| Crystal | Symmetry | Functional | Result |
|---|---|---|---|
| PdBi<sub>2</sub>AgO<sub>6</sub> | #146 | r²SCAN | EFG V<sub>zz</sub> (Ag) 2.69 ×10²¹ V/m²; electric field gradient asymmetry η at the silver nucleus 0.00 |
| URbSbO<sub>6</sub> | #74 | r²SCAN | average Bader volume of Rb 30.9 Å3; average Bader volume of U 14.2 Å3; average Bader volume of Sb 8.9 Å3; average Bader volume of O 16.4 Å3 |
| InZnAgSe<sub>3</sub> | #8 | r2SCAN+rVV10 | stiffness coefficient c<sub>46</sub> -5.6 GPa |
| PtLa<sub>5</sub>Se<sub>4</sub> | #139 | r2SCAN+rVV10 | g(E<sub>F</sub>) 0.58 per eV per atom |